DFT results

- beta-cristobalite silica [I-42d], +2.25% shear strain between [100] and [001]: GLLB-SC (remark: doubtful) hole eff. mass (directional harmonic avg.) 2.812 m_0
- CdIn8 [I4/mmm]: SevenNet-l3i5 (machine-learned potential) (remark: without LO-TO splitting) highest phonon wavenumber at q = 0 (without LO–TO splitting) 74 cm^-1
- InAlS3 [P63/mmc]: PET-MAD-S 1.6 (machine-learned potential) average volume per atom 20.7 Å3/atom
- La2CoIr3B4C2 [P42/nnm]: BEEF-vdW (remark: doubtful: it includes the strain energy of another functional's geometry) total-energy difference E − E(ordered C222) 1.247 meV per atom
- La4Al3Ga [C2/m]: rev-vdW-DF2 calculated bandgap 0.00 eV
- Zr8Ir5RhFe2 [Cm]: PET-OMat-S (machine-learned potential) Voigt–Reuss–Hill shear modulus 40.14 GPa, Young's modulus (Voigt–Reuss–Hill average) 110.5 GPa, VRH Poisson's ratio 0.377, vL (polycrystal) 4.301 km/s, speed of sound (shear waves, polycrystal) 1.913 km/s, Debye temperature ΘD from the average sound velocity 245.1 K
- Fe3Co4Mn3 [P3m1]: HSE06 density of states within about 0.2 eV of the Fermi energy 0.311 states/eV per atom, spin polarization P close to the Fermi level -23.86 %, largest local magnetic moment (spin contribution) 3.931 μ_B
- Pt5Pd2Zn [I4/mmm]: WC density of states within about 0.2 eV of the Fermi energy 1.005 states/eV per atom